| Compound | Space group | Case | observed | Theory | Remark | Result |
|---|---|---|---|---|---|---|
| tetragonal FeTi<sub>2</sub>Ga<sub>2</sub> | P4/mbm | (001) biaxial strain, ε = +1.5% | - | DFT (PBEsol) | - | lattice parameter along the a axis 6.449 angstrom; cell parameter along the c axis 3.555 angstrom; mass per unit volume 6.539 g/cm3; nearest-neighbor distance averaged over all atoms 2.498 angstrom; distance from gallium to the closest atom in its first coordination shell 2.481 angstrom; longest Ga bond length in the first coordination shell 2.662 angstrom |
| trigonal CsPO<sub>2</sub> | P3<sub>1</sub>21 | - | - | revM06 | - | calculated minimum vertical band gap 6.379 eV |
| hexagonal InAs | P6<sub>3</sub>/mmc | - | InAs (phase not stated): band gap 0.36 eV (300 K, thermal band gap) | HSE12s | - | calculated bandgap 0.0 eV |
| rhombohedral HfSc<sub>3</sub>Zn<sub>2</sub>Al<sub>6</sub> | R3m | - | - | vdW-DF3-opt1 | - | calculated bandgap 0.0 eV |
| WMo2CrC4 | Pmm2 | Pmm2 order with 22% unlike pairs | - | DFT-LDA | - | calculated bandgap 0.0 eV |
| orthorhombic LaScO<sub>2</sub>Se | Cmcm | under uniaxial strain of +2.4% in the [100] direction | - | DFT (PBEsol) | - | ΔE vs. the undeformed cell 4.258 meV/atom; tension-positive uniaxial stress 3.342 GPa |
| tetragonal TiNbCu<sub>4</sub>Al<sub>2</sub> | P4/mmm | (001) biaxial strain, ε = +2% | - | SCAN+rVV10 | doubtful | total magnetic moment per atom 0.1 μB/atom |
| GeF4 | I-43m | - | - | HSE06+D3 | - | calculated minimum vertical band gap 8.458 eV |
| Cr2AuN | Pmmn, no. 59 | - | - | hybrid DFT (HSE06) | not the ground state; doubtful | calculated bandgap 0.0 eV |
| tetragonal AgInSe<sub>2</sub> | P4<sub>2</sub>/m | under uniaxial strain of +0.5% in the [100] direction | - | DFT (r2SCAN) | doubtful | hole effective mass m<sub>h</sub>* harmonically averaged over directions 0.834 m₀ |
| RuAu7 | Fm-3m | - | - | HSEsol | - | calculated bandgap 0.0 eV |
| monoclinic Mg<sub>2</sub>SnGe<sub>2</sub>O<sub>8</sub> | C2/m | - | - | hybrid DFT (HSE06) | - | V/N 11 Å³ per atom |
| Li2CuBiS4 | I-42m | - | - | DFT (PBEsol) | - | enthalpy of formation -0.6 eV per atom |
| tetragonal Nb<sub>5</sub>WMo<sub>4</sub> | P4/mmm | - | - | DFT-LDA | - | V/N 16 Å³ per atom |
| Ca3Al3Ge2NbO14 | P321 | on the lattice of Ca3Al3Si2NbO14 | - | DFT (r2SCAN) | - | second-order elastic constant C<sub>33</sub> 259.3 GPa; second-order elastic constant C<sub>44</sub> 52.38 GPa; Poisson's ratio ν<sub>H</sub> in the Hill approximation 0.336; polycrystalline longitudinal elastic wave velocity v<sub>l</sub> 6.811 km s⁻¹; transverse sound velocity v<sub>t</sub> of the polycrystalline aggregate 3.388 km s⁻¹; Debye characteristic temperature from elastic data 495.8 K |
| orthorhombic Mo<sub>3</sub>Pt<sub>5</sub> | Pmm2 | - | - | AM05 | - | mean density of states in a window of roughly ±0.2 eV centred on E<sub>F</sub> 0.887 states/eV per atom |
| monoclinic BaCdTiSe<sub>4</sub> | P2<sub>1</sub>/m | - | - | DFT (PBEsol) | doubtful | electron effective mass m* 1.51 m₀ |
| Lu2Cu2SrPbS6 | Amm2 | +1.5% uniaxial strain along [100] | - | DFT (r2SCAN) | - | electron effective mass m* 0.64 m₀ |
| trigonal TiPt<sub>2</sub>SSe<sub>5</sub> | P3m1 | (0001) biaxial strain, ε = +3% | - | r2SCAN+D3(BJ) | - | lattice parameter along the a axis 3.748 angstrom; cell parameter along the c axis 15.91 angstrom; mass per unit volume 7.423 g/cm3; nearest-neighbor distance averaged over all atoms 2.526 angstrom; distance from platinum to the closest atom in its first coordination shell 2.451 angstrom; longest Pt bond length in the first coordination shell 2.520 angstrom |
| hexagonal CdAuSb | P6<sub>3</sub>mc | - | - | MACE-MPA-0 (machine-learned potential) | - | second-order elastic constant C<sub>44</sub> 13.95 GPa; Poisson's ratio ν<sub>H</sub> in the Hill approximation 0.422; polycrystalline longitudinal elastic wave velocity v<sub>l</sub> 2.689 km s⁻¹; transverse sound velocity v<sub>t</sub> of the polycrystalline aggregate 0.988 km s⁻¹; Debye characteristic temperature from elastic data 115.0 K |
| trigonal Hf<sub>3</sub>S<sub>5</sub>Te | P3m1 | shear strain of +1.5% between the [11-20] and [0001] directions | - | r2SCAN+D3(BJ) | - | mean density of states in a window of roughly ±0.2 eV centred on E<sub>F</sub> 0.189 states/eV per atom; ΔE vs. the undeformed cell 0.163 meV/atom; τ 0.149 GPa |
| orthorhombic Fe<sub>3</sub>Co<sub>3</sub>PdNi<sub>5</sub> | Pmm2 | under 12 GPa | - | DFT (r2SCAN) | - | mean density of states in a window of roughly ±0.4 eV centred on E<sub>F</sub> 0.574 states/eV per atom; DOS spin polarization near E<sub>F</sub> -54.83 %; highest spin moment of any atom 3.046 μ_B |
| orthorhombic WRu<sub>3</sub> | Imm2 | under uniaxial strain of -4.5% in the [001] direction | - | SCAN | - | mean density of states in a window of roughly ±0.2 eV centred on E<sub>F</sub> 0.750 states/eV per atom; average Fermi velocity 5.006 10⁵ m/s |
| RhSn2 | Fm-3m | - | - | HSE12s | - | lowest zone-centre optic mode frequency (negative when imaginary) 145.2 cm^-1 |